ScGa2Al3N6 (space group Cm) was studied in MACE-MPA-0 (machine-learned potential), where its Voigt–Reuss–Hill shear modulus equals 91.67 GPa and its Young's modulus (Voigt–Reuss–Hill average) equals 231.6 GPa.

monoclinic CoRh (space group Pm) was studied in PET-OMat-S (machine-learned potential), where its lowest zone-center optical phonon frequency (negative if imaginary) equals 96.83 cm-1.

Within DFT-PBEsol, LaYAlGaO6 (space group R3) (+3% biaxial strain in the (0001) plane, other dimensions held) is found to have a calculated min. direct gap of 3.615 eV.

Within EAM (force field), NiAgCu4Al2 (space group R3m) is found to have a cell volume per atom of 13.8 Å³/atom.

Within MACE-MPA-0 (machine-learned potential), rhombohedral AlBi2FeO6 (space group R3) (+3% axial strain along [0001] at fixed cross-section) is found to have an E$_{strained}$ − E$_{unstrained}$ of 5.400 meV per atom and a uniaxial stress (+ tensile, − compressive) of 4.468 GPa.

orthorhombic Nb$_2$MoN$_3$ (space group Immm) was studied in WC (remark: doubtful: it includes the strain energy of another functional's geometry), where its E$_f$ equals -1.06 eV atom⁻¹.

Within HSE06+D3(BJ)-ATM, orthorhombic SnCdCu$_2$Te$_2$S$_2$ (space group Fmm2) (+3% (001) biaxial strain, out-of-plane dimension fixed) is found to have a calculated band-gap energy of 0.43 eV.

Within DFT (r2SCAN), rutile germanium(IV) oxide (space group P4$_2$/mnm) (biaxially strained by +1% in the (001) plane) is found to have an E$_{strained}$ − E$_{unstrained}$ of 2.250 meV per atom and an average in-plane normal stress (+ tensile, − compressive) of 3.903 GPa.

hexagonal AlTi$_4$N$_3$ (space group P6$_3$/mmc) (biaxially strained by +2% in the (0001) plane) was studied in PET-MAD-S 1.6 (machine-learned potential), where its E$_{strained}$ − E$_{unstrained}$ equals 10.53 meV per atom and its average in-plane normal stress (+ tensile, − compressive) equals 7.306 GPa.

Within r2SCANh, rhombohedral SnPbSSe (space group R3m) (remark: doubtful: the step to a band edge, which was taken from another method's bands, may not hold here) is found to have a calculated band-gap energy of 0.00 eV.

orthorhombic PtSi (space group Pnma) (at 3 GPa) was studied in DFT-PBEsol (remark: without LO-TO splitting), where its ω$_{max}$(Γ) equals 411 cm-1.

Within DFT-PBEsol, tetragonal ordered Sc$_{0.6}$Al$_{0.4}$N (space group I4/mmm) is found to have an E$_f$ of -1.73 eV atom⁻¹.